First-principles data

- high-k/metal gate stack of TiN, 1.8 nm HfO₂ and 0.5 nm interfacial SiO₂ whose cap plane contains 1 Y, oxygen plane 3 N and contact plane 4 Mo: VASP (PBE) threshold voltage Vth 0.495 V, log₁₀ of the gate current density Jg -3.66 A/cm², channel sheet charge density 3.57 10¹²/cm², effective work function (EWF) 4.69 eV
- TiC metal gate on 2.1 nm HfO₂ over a 0.5 nm SiO₂ interfacial layer (3 N incorporated in the O plane, 3 Hf and 1 Si in the contact plane): our DFT code (LDA) threshold voltage Vth -0.163 V, log₁₀ of the gate current density Jg -2.04 A/cm², channel sheet charge density 15.9 10¹²/cm², effective work function (EWF) 4.04 eV, separation work 7.12 J m-2
- ZrN electrode on 1.8-nm-thick HfO₂ and 0.7-nm-thick SiO₂ with 1 Al and 2 Zr atoms in the capping plane plus 3 oxygen-plane and 4 contact-plane vacancies: VASP (PBE) threshold voltage Vth 0.268 V, log₁₀ of the gate current density Jg -3.75 A/cm², channel sheet charge density 6.54 10¹²/cm², effective work function (EWF) 4.47 eV
- HfN/HfO₂/SiO₂ heterostructure (t_HfO₂ = 1.8 nm, t_SiO₂ = 0.7 nm) whose cap, oxygen and contact planes respectively contain 2 Zr, 3 vacant site(s) and 4 vacant site(s): VASP (PBE) threshold voltage Vth 0.179 V, log₁₀ of the gate current density Jg -3.35 A/cm², channel sheet charge density 8.04 10¹²/cm², effective work function (EWF) 4.38 eV
- HKMG stack (WC gate, 1.4 nm HfO₂ HK, 0.4 nm SiO₂ IL, O plane containing 3 N): drift-diffusion with the PBEsol barrier (HSE06 oxide band edges) threshold voltage Vth 0.149 V, channel sheet charge density 12.7 10¹²/cm²
- TaC electrode on the HfO₂/SiO₂ bilayer (1.8 nm/0.7 nm) with 2 N at the O plane and 1 Ti at the cap plane: drift-diffusion with the PBEsol/HSE06 barrier threshold voltage Vth 0.336 V
- MoC on 2.9 nm HfO2 and 0.4 nm SiO2, cap plane with 1 Al, contact plane with 2 Ir: our DFT code (PBE) threshold voltage Vth 0.152 V, log₁₀ of the gate current density Jg -6.41 A/cm², channel sheet charge density 9.08 10¹²/cm², effective work function (EWF) 4.36 eV, separation work 2.98 J m-2
- NbN electrode on a HfO₂/SiO₂ gate dielectric (1.4 nm/1 nm) with oxygen, contact and second planes containing respectively 3 nitrogen, 4 hafnium and 1 boron: our DFT code (PBE) threshold voltage Vth -0.432 V, channel sheet charge density 15.6 10¹²/cm², effective work function (EWF) 3.78 eV, separation work 7.64 J m-2